Simulation summary

a-InGaZnO (In:Ga:Zn = 1:3:6), O atom (neighbours Zn at 1.90 Å (which has 4 O), Zn at 1.92 Å (4 O), Zn at 2.14 Å (4 O), In at 2.15 Å (5 O)), sample 4, generated by quenching, no defect introduced, smeared by 1 eV, energy axis anchored to the peak position measured for ZnO / LAK with a full core hole on r2SCAN geometries (remark: not checked against measurements; a learned potential made the glass) / X-ray absorption cross-section σ at O K-edge peak 1 of 4: 1.00 Mb / σ_abs at O K-edge peak 2 of 4: 1.05 Mb / O K-edge XANES intensity at the top of peak 3 of 4 (as a cross section): 0.36 Mb / O K-edge absorption cross section at the 4th of 4 peaks: 0.41 Mb
Ga₂O₃ with an amorphous structure, O atom (neighbours Ga at 1.83 Å (which has 4 O), Ga at 1.91 Å (5 O), Ga at 1.94 Å (5 O)), sample 3, generated by quenching, no defect introduced, smeared by 1 eV, energy axis anchored to the peak position measured for ZnO / LAK with a full core hole on r2SCAN geometries (remark: not checked against measurements; a learned potential made the glass) / X-ray absorption cross-section σ at O K-edge peak 1 of 3: 1.31 Mb / σ_abs at O K-edge peak 2 of 3: 0.69 Mb / O K-edge XANES intensity at the top of peak 3 of 3 (as a cross section): 0.84 Mb
aqueous [Pt(NH3)2(H2O)2]²⁺, square planar, singlet / B3LYP-D4/C-PCM with 12 explicit outer waters / mean Pt–N(ammine) distance: 2.034 Å / mean Pt–O(H2O) bond length: 2.080 Å / H-bond count with outer waters (solute as donor): 8 / H-bond count with outer waters (solute as acceptor): 2
Ga dangling bond (backed by three N) with added Cl near the interface of SiO2 on the polar faces of GaN, 0.7 Å inside GaN from interface 1, SiO₂/GaN on the (0001) Ga face / HISS (remark: one site in one model; the site was built around H, so may be tight; a lower structure may be missing; the passivant doesn't stay bonded at the defect; the defect moves or rebonds away from this site; not checked against measurements) / energy cost of removing the bound Cl as a free atom with the Fermi energy at the valence band edge Ev of GaN: 1.29 eV
wurtzite-type GaN with lutetium substituted on 8.33% of the cation sites, (0001)-oriented film at -2% epitaxial strain, biaxial, one Ga₄₄Lu₄N₄₈ special quasirandom structure, uniform switching through the hexagonal layered (h-BN-type) phase / LDA (remark: not checked against measurements) / switching barrier Eb: 614.5 meV per formula unit / ΔE between final and initial polarization states, E_final − E_initial, with dopants kept on their original sites: 0.0 meV per formula unit / spontaneous polarization Ps (half the switched charge along c): 140.1 μC/cm²
amorphous InGaZnO4 of low density (5.24 g/cm³), O atom (bonded to 2 In and 1 Ga; 3.92 Å from the defect) at interstitial H (charge -1; as H on metal; nearest metals In at 1.8 Å, Zn at 2.7 Å, Zn at 2.7 Å, Ga at 2.9 Å and Ga at 3.3 Å) / HSE06 on r2SCAN geometries (remark: such values missed their lab check; a learned potential made the glass; usually not the lowest form at this charge) / ¹⁷O quadrupolar coupling constant C_Q: 5.45 MHz
a-InGaZnO (In:Ga:Zn = 10:1:1), O atom (bonded to 2 In, 1 Ga and 1 Zn; 3.91 Å from the defect) at interstitial H (charge +1; as a hydroxyl; nearest metals In at 2.5 Å, In at 2.7 Å, Ga at 2.7 Å, In at 2.8 Å and In at 2.9 Å) / r2SCAN (remark: such values missed their lab check; a learned potential made the glass; includes a lasting rearrangement of the glass) / ¹⁷O quadrupolar coupling constant C_Q: 2.10 MHz / asymmetry parameter η of the electric field gradient tensor: 0.68
hydroxylated anatase TiO2(001), with 4.7 terminal OH per nm², S atom (in C2H5S; bonded to C, and to Ti of the surface; accepting an H bond from O) of the adsorbed product of the step OH* + EtSH → SEt* + H2O, coverage 0.78 per nm² / HSE06 ΔSCF on r2SCAN+rVV10 geometries (remark: not checked against measurements; the real surface's full reconstruction is left out; the product may have lower forms) / binding-energy shift ΔEb of the S 2p3/2 photoelectron peak from that of S bound to H and C in gas-phase EtSH: -2.07 eV
orthorhombic Ca-Cu compound Ca₂Cu (Pnma, no. 62), after r2SCAN structural relaxation, unit cell with b < a < c / r2SCAN + Boltzmann transport with a constant mean free path (remark: this method missed its lab check; without dispersion, so weakly bound layers or chains may lie too far apart; the bands' parts of the mean Hall coefficient nearly cancel, so unequal scattering could change even its sign) / Hall carrier density at 295 K from the absolute value of the average Hall coefficient: 6.42 ×10²² cm⁻³ / carrier Hall mobility normalised to a mean free path of 1 nm at 295 K: 0.492 cm²/(V s)
Ta2Be (I4/mcm), r2SCAN structure / HSE06 / vF (Fermi-surface average): 5.23 ×10⁵ m/s
an isolated pair of neutral Li and Rh atoms, lowest electronic state found, positive if the Rh end is positive / scalar-relativistic r2SCAN / dipole moment at a separation of 0.35 Å: 1.88 D / dipole moment at a separation of 0.4 Å: 2.11 D / dipole moment at a separation of 0.45 Å: 2.33 D / dipole moment at a separation of 0.5 Å: 2.53 D / dipole moment at a separation of 0.6 Å: 2.78 D / dipole moment at a separation of 0.7 Å: 2.80 D
α-quartz SiO₂, Al dopant on a Si site complexed with an Al dopant on a Si site, -1 charge state, S = 1/2, symmetry close to C1 / PBEsol on HSE06 geometries / sum of Al atomic spin populations: -0.01 electrons / sum of O atomic spin populations: 1.01 electrons / sum of Si atomic spin populations: 0.00 electrons